First-principles data

r2SCAN+rVV10 predicts that a lone W atom on free-standing graphene with a divacancy edge-decorated by one H per rim atom (4 rim atoms) (remark: not checked against measurements; a trap on the path costs more to leave; assumes that the spin changes freely) has a barrier to pass through the sheet from where it lands of 0.91 eV.
r2SCAN+rVV10 on rev-vdW-DF2 geometries predicts that one Ti atom on free-standing monolayer 1H-TaS2 with O in place of one S of the upper face (remark: not checked against measurements; noisy, as this method makes the sheet falsely magnetic) has a barrier to pass through the sheet from where it lands (from above) of 3.58 eV and a barrier to pass through the sheet from where it lands (from below) of 3.21 eV.
rev-vdW-DF2 on r2SCAN+rVV10 geometries gives one Ti atom on a free-standing 1H-WSe2 monolayer with a top-bottom Se vacancy pair at the closest possible separation (remark: not checked against measurements; leaving the opening costs more) a barrier to pass through the sheet from where it lands of 2.37 eV.
rev-vdW-DF2 on r2SCAN+rVV10 geometries gives Sn adatom on a free-standing 1T-HfSe2 monolayer containing a single top-layer Se vacancy (remark: not checked against measurements; assumes that the spin changes freely) a barrier to pass through the sheet from where it lands (from above) of 2.98 eV and a barrier to pass through the sheet from where it lands (from below) of 1.89 eV.
HSE06+rVV10 on r2SCAN+rVV10 geometries gives Co on free-standing graphene with a 21.8° tilt GB (5-7 defects) (remark: not checked against measurements; assumes that the spin changes freely) a barrier to pass through the sheet from where it lands of 4.82 eV.
RPBE on r2SCAN+rVV10 geometries gives one Bi atom on free-standing graphene with a trivacancy (remark: not checked against measurements; leaving the opening costs more) a barrier to pass through the sheet from where it lands of 3.20 eV.
rev-vdW-DF2 on r2SCAN+rVV10 geometries gives isolated Mo atom on a suspended pristine InSe monolayer (remark: not checked against measurements; the top is a crossing of two electronic states; a trap on the path costs more to leave; the highest hop lies on one face, not in the crossing; assumes that the spin changes freely) a barrier to pass through the sheet from where it lands of 0.09 eV.
HSE06+rVV10 on r2SCAN+rVV10 geometries gives one Sr atom on free-standing graphene with a 555-777 divacancy (remark: not checked against measurements) a barrier to pass through the sheet from where it lands of 10.19 eV.